Calculated properties

When monoclinic ordered PtS₀.₅SeTe₀.₅ (Cm, #8) is calculated with r²SCAN (remark: doubtful: it includes the strain energy of another functional's geometry), the formation energy is -0.4 eV/atom.
When rhombohedral WSSe (R3m, #160) is calculated with LDA (remark: doubtful: it includes the strain energy of another functional's geometry), the formation energy is -0.8 eV/atom.
When hexagonal CsNiCl₃ (cesium nickel trichloride) (P6₃/mmc, #194) is calculated with LDA (remark: doubtful: it includes the strain energy of another functional's geometry), the formation energy is -1.4 eV/atom.
We ran WC on orthorhombic CoNiB₂ (Amm2, #38) (remark: doubtful: it includes the strain energy of another functional's geometry) and found that its formation energy is -0.3 eV/atom.
When rhombohedral ordered CdS₀.₅Se₀.₅ (R3m, #160) is calculated with AM05, the formation energy is -0.6 eV/atom.
When monoclinic ordered Sn₀.₅SiGe₁.₅N₄ (Pm, #6) is calculated with PBEsol (remark: doubtful), the formation energy is -0.4 eV/atom.
We ran PET-OMAD-S+D3(BJ) (machine-learned potential) on rhombohedral ordered AlP₀.₅As₀.₅ (R3m, #160) and found that its formation energy is -0.4 eV/atom.
We ran LDA on a sheet of 3R-MoSe2 (R3m) (1 layer) and found that its formation energy is -0.7 eV/atom.
When orthorhombic GeSe₂ (germanium(IV) selenide) (Fdd2, #43) is calculated with PET-OMat-S (machine-learned potential), the formation energy is -0.3 eV/atom. When GeSe2 (phase not stated) is measured, the formation enthalpy is -93.2 kJ/mol, or -0.32198 eV/atom (298.15 K).
When YCBr (C2/m) is calculated with vdW-DF-cx, the formation energy is -1.3 eV/atom.
We ran PBE on TaTiO4 (Cmmm) and found that its formation energy is -2.8 eV/atom.
We ran PBEsol on rhombohedral Rh₃CoNi₂ (R32, #155) and found that its formation energy is 0.1 eV/atom.
We ran PBE on monoclinic ZnHfO₃ (C2/m, #12) and found that its formation energy is -2.7 eV/atom.
When LaY3Al4O12 (Im-3m) is calculated with MACE-MPA-0 (machine-learned potential), the formation energy is -3.4 eV/atom.
We ran PBE on orthorhombic Co₂LiCuO₈ (Immm, #71) (remark: doubtful: it includes the strain energy of another functional's geometry) and found that its formation energy is -0.6 eV/atom.
We ran LDA on monoclinic ordered Al₀.₆₂₅Ga₀.₃₇₅Te₀.₃₇₅Se₀.₃₇₅S₀.₂₅ (Pm, #6) (remark: doubtful: it includes the strain energy of another functional's geometry) and found that its formation energy is -0.5 eV/atom.
When cubic LuIn₃ (Pm3̄m, #221) is calculated with PET-OMAD-S (machine-learned potential), the formation energy is -0.4 eV/atom.
When GeSSe (P3m1) is calculated with PET-MAD-S 1.6+D3(BJ) (machine-learned potential), the formation energy is -0.3 eV/atom.
We ran PBE on Ba4Zr2TiNbO12 (I4/mmm) and found that its formation energy is -3.1 eV/atom.
When rhombohedral CdIn₄As₄Se (R3m, #160) is calculated with PBE, the formation energy is -0.3 eV/atom.
We ran PBEsol on wurtzite indium(III) nitride and found that its formation energy is 0.0 eV/atom. Measurements on it find a formation enthalpy of -4.2 kcal/mol (298 K).
When Hf5C2N3 (R-3m) is calculated with optB88-vdW (remark: doubtful: it includes the strain energy of another functional's geometry), the formation energy is -1.8 eV/atom.
We ran r²SCAN+D4 on orthorhombic KAuS (Cmcm, #63) and found that its formation energy is -0.9 eV/atom.
We ran PBEsol+D3(BJ) on Hg3Zn3Te4Se2 (Cm) (remark: doubtful: it includes the strain energy of another functional's geometry) and found that its formation energy is -0.2 eV/atom.